Calculated properties

compound & space group & case & functional & remark & result \\
\hline
tetragonal CdSnO2 & P4/nmm, #129 & - & DFT (LDA) & - & hole eff. mass (directional harmonic avg.) 0.797 m₀ \\
tetragonal WMoO6 & P4cc, #103 & biaxial ε∥ = -0.5%, (001) plane & DFT (LDA) & doubtful & hole eff. mass (directional harmonic avg.) 1.791 m₀ \\
monoclinic SiGeN2O & P2_1, #4 & biaxial ε∥ = +2%, (100) plane & DFT (PBEsol) & doubtful & hole eff. mass (directional harmonic avg.) 5.379 m₀ \\
monoclinic Cd4S2SeTe & Cm, #8 & (001) plane strained biaxially by -3%, remaining dimensions unchanged & DFT (r2SCAN) & - & hole eff. mass (directional harmonic avg.) 0.343 m₀; avg. in-plane stress (+ = tension) -3.874 GPa \\
monoclinic Mo4S5Se3 & Pm, #6 & (001) plane strained biaxially by +1.6%, remaining dimensions unchanged & GFN1-xTB (tight binding) & - & hole eff. mass (directional harmonic avg.) 1.573 m₀ \\
orthorhombic HfTi3O8 & Immm, #71 & biaxial ε∥ = +1.5%, (001) plane & AM05 & - & hole eff. mass (directional harmonic avg.) 2.242 m₀; strain-induced change in total energy 8.902 meV/atom; avg. in-plane stress (+ = tension) 8.611 GPa \\
monoclinic In3GaAl2N6 & Cm, #8 & (100) plane strained biaxially by +2%, remaining dimensions unchanged & DFT (PBE) & - & hole eff. mass (directional harmonic avg.) 0.308 m₀; strain-induced change in total energy 10.68 meV/atom; avg. in-plane stress (+ = tension) 6.310 GPa \\
monoclinic Pb2Hg2SeTe3 & Cm, #8 & - & DFT (PBE) & doubtful & hole eff. mass (directional harmonic avg.) 0.177 m₀ \\
CuAu-ordered Ga2AsP & P-4m2 & -4.5% biaxial strain in the (001) plane & r²SCAN+D3(BJ) & - & hole eff. mass (directional harmonic avg.) 0.188 m₀; strain-induced change in total energy 41.76 meV/atom; avg. in-plane stress (+ = tension) -7.340 GPa \\
monoclinic SnSi11 & Cm, #8 & under uniaxial strain of -0.75% in the [001] direction & GFN1-xTB (tight binding) & - & hole eff. mass (directional harmonic avg.) 0.252 m₀; strain-induced change in total energy 0.476 meV/atom; uniaxial stress (+ tensile, − compressive) -0.893 GPa \\
tetragonal Na2Ba2H3F3 & P-4m2, #115 & at 3 GPa & mBJ & doubtful & hole eff. mass (directional harmonic avg.) 2.748 m₀ \\
SnGe2SiO8 & Imm2 & - & PBE+D3(BJ) & - & hole eff. mass (directional harmonic avg.) 1.334 m₀ \\
WMoS2Te2 & - & free-standing 2D crystal, biaxial in-plane strain ε = +2.4% & DFT (r2SCAN) & doubtful & hole eff. mass (directional harmonic avg.) 4.896 m₀ \\
orthorhombic Na2TaNbO6 & Pmm2, #25 & - & DFT (PBE) & doubtful & hole eff. mass (directional harmonic avg.) 1.659 m₀ \\
tetragonal NaAlTe2 & I4/mcm, #140 & under uniaxial strain of +1.5% in the [100] direction & DFT (PBE) & doubtful & hole eff. mass (directional harmonic avg.) 0.730 m₀ \\
argutite (germanium dioxide) & - & - & DFT (PBEsol) & - & hole eff. mass (directional harmonic avg.) 1.319 m₀ \\